Computed values

Hf2ZrIn3, film, in (010) orientation,, ~13 Å slab cut parallel to {110} of the tetragonal parent structure, with Ga occupying the outermost In sites
functional: rMS-RPBEl
density of states within about 0.2 eV of the Fermi energy: 0.663 states/eV per atom

Mg4NbRh5 (P4/mmm)
functional: LDA
density of states within about 0.2 eV of the Fermi energy: 0.516 states/eV per atom

BaSn2O3 (Imma, No. 74), (100) slab, thickness t = 9.2 Å
functional: HSE06
computed smallest valence-to-conduction band gap at the same k-point: 1.667 eV

Ti6CuTeSe (P-6, No. 174)
functional: SG4
density of states within about 0.4 eV of the Fermi energy: 0.846 states/eV per atom
Ti6CuTe2–Ti6CuSe2 mixing energy (P-62m endmembers as reference): 4.815 meV per atom

Ta2NbWS8 (P3m1, No. 156), neutral Nb vacancy, 48 atoms/cell
functional: rVV10
density of states within about 0.4 eV of the Fermi energy: 0.484 states/eV per atom

Co4PtNi (Pmm2, No. 25), (110) slab, thickness t = 8.2 Å
functional: r2SCAN
E_surf: 2.02 J/m^2

HfMoGa6 (P4/mmm, No. 123), neutral Mo vacancy, 32 atoms/cell
functional: r2SCAN+SOC
remark: doubtful: the average over energy may be far from the value at the Fermi level itself, and can even change the other way
density of states within about 0.4 eV of the Fermi energy: 0.270 states/eV per atom

NbPt6Ni2 (C2/m, No. 12), (100) slab, thickness t = 22.0 Å
functional: r2SCAN
E_surf: 1.90 J/m^2

molybdenum mononitride (P3m1, No. 156), As incorporated on the N sublattice, 1/18 substitution
functional: HSE06
density of states within about 0.4 eV of the Fermi energy: 0.383 states/eV per atom

TiNiAl5 (R3m, No. 160), Hf incorporated on the Ti sublattice, 1/4 substitution
functional: r2SCAN
density of states within about 0.4 eV of the Fermi energy: 0.483 states/eV per atom

CaYPt2 (P4/mmm, No. 123)
functional: PET-OMat-S (machine-learned potential)
formation energy per atom: -1.08 eV/atom

WVS4 (Pmma, No. 51), atomically thin sheet, 2 monolayers
functional: BEEF-vdW
E_vac − E_F: 6.18 eV